Calculated properties

According to HISS, the H-decorated V_O near the interface between the (100) face of orthorhombic HfO2 and amorphous SiO2 (0.3 Å into the orthorhombic HfO2 from interface 1) (remark: one site in one model; includes a wider rearrangement of the stack; the same calculation in HSE06 missed its lab check) has an E(+1/-1) − E_v, orthorhombic HfO2 of 4.95 eV.